Within PBEsol+DMFT at 600 K with a fixed double counting, Ni2Pd9CdTe2 (P4/mmm) (double counting: fixed, bands: pbesol, kelvin: 600) is found to have a magnetic-ion contribution to the states at the poorer edge of the DMFT gap (0 if there is no gap or a wide band sets it) of 0.00 %.
Within r2SCAN+rVV10, triclinic BiNbSbSe$_{6}$ (No. 2) is found to have a crystal density of 5.80 g/cm³, an energy relative to the most stable decomposition products of 116 meV atom⁻¹ and a cohesion energy of 3.59 eV atom⁻¹.
Within DFT (r2SCAN), Fe3Co2Al8 (I-43m) is found to have an incompressibility of 140 GPa.
monoclinic Ag$_{12}$Sn$_{19}$ (No. 11) (no spin) was studied in DFT (r2SCAN), where its heat of formation equals 0.04 eV atom⁻¹.
triclinic SrRu$_{2}$SiBi$_{2}$ (No. 1) was studied in DFT (r2SCAN), where its heat of formation equals -0.49 eV atom⁻¹.
trigonal CaGa$_{2}$WTe$_{6}$ (No. 162) was studied in DFT (r2SCAN), where its crystal density equals 5.91 g/cm³, its energy relative to the most stable decomposition products equals 255 meV atom⁻¹, its cohesion energy equals 3.31 eV atom⁻¹ and its D(E$_{F}$) equals 0.50 per eV per atom.
Within DFT (r2SCAN), monoclinic BaMnTaN$_{3}$ (No. 14) is found to have a cell volume per atom of 16.3 Å^3/atom.
Within r2SCAN+U, the (041) surface of Rb3Cu2O5 (Cmcm) is found to have a specific surface energy of 0.22 J m⁻².
triclinic MnHf$_{2}$TaN$_{5}$ (No. 2) was studied in DFT (r2SCAN), where its heat of formation equals -1.42 eV atom⁻¹.
orthorhombic SrFeO(BO$_{3}$) (No. 62) was studied in r2SCAN+U+rVV10, where its computed VBM–CBM gap equals 2.35 eV.
SnVO2 (P21/c) was studied in r2SCAN+U+rVV10 (remark: the magnetic order is undecided), where its magnetic moment per atom equals 0.00 Bohr magnetons per atom.
monoclinic SrGePN$_{3}$ (No. 4) was studied in r2SCAN+rVV10, where its crystal density equals 4.54 g/cm³, its energy relative to the most stable decomposition products equals 70 meV atom⁻¹ and its cohesion energy equals 4.86 eV atom⁻¹.
rhombohedral MoTcC$_{2}$ (No. 166) was studied in the RPA on the bulk modulus (on r2SCAN's orbitals), where its random phase approximation (RPA) bulk modulus B equals 352 GPa.
orthorhombic WNiRu (No. 63) was studied in DFT (r2SCAN), where its magnetic moment per atom equals 0.00 Bohr magnetons per atom.
Within HSE06+D3, orthorhombic PtTiF$_{7}$ (No. 40) is found to have a magnetic moment per atom of 0.00 Bohr magnetons per atom.
Within r2SCAN+rVV10, K3SbTe3Se (R3m) is found to have a computed VBM–CBM gap of 0.70 eV.